crystal  symmetry  case  functional  remark  surface energy [J/m²]
Mn$_2$GdSi$_2$ (100)  I4/mmm  7.7-Å-thick slab  DFT (PBEsol)  -  2.3
RhRuZr$_4$ (110)  P4/mmm  6.9-Å-thick slab  DFT (PBEsol)  -  1.9
Ta3W4Mo2  P-3m1  (10-10) surface, 7.8 Å film  DFT (PBEsol)  -  3.5
AlFe$_2$ (001)  I4$_1$/amd  22.3-Å-thick slab  DFT (PBEsol)  -  1.9
Cu$_2$PdTi$_2$ (110)  P4/nmm  9.0-Å-thick slab  HSE06 hybrid DFT  doubtful: it includes the strain energy of another functional's geometry  1.8
Al$_2$BaGe$_2$ (101)  I4/mmm  8.1-Å-thick slab  DFT-LDA  doubtful: it includes the strain energy of another functional's geometry  0.9
ZnZrHfMg (110)  P4mm  8.7-Å-thick slab  BLYP  doubtful: it includes the strain energy of another functional's geometry  1.2
AgCuAl  P21/m  (010) surface, 6.6 Å film  r2SCAN meta-GGA  -  1.1